First-principles data

amorphous InGaZnO₄ (a-InGaZnO₄), Zn atom (with a share of the trapped electrons; neighbours O at 1.93, 1.99 and 2.12 Å; nearest metal In at 2.69 Å; 2.92 Å from the defect) at interstitial H (charge -1; as a hydroxyl; nearest metals Ga at 2.5 Å, In at 2.6 Å, Zn at 2.8 Å, Zn at 2.9 Å and In at 3.1 Å) by HSE06 ΔSCF on r²SCAN geometries (remark: not checked against measurements; a learned potential made the glass; it may ionize in a larger cell; metals trap two of the electrons, and in HSE06 such forms are almost never as stable as charge +1; without the cell's charged background, about 0.2 eV higher per unit of positive charge) -> core-electron binding energy shift ΔCEBE of Zn 2p from the Zn mean in the defect-free film -0.47 eV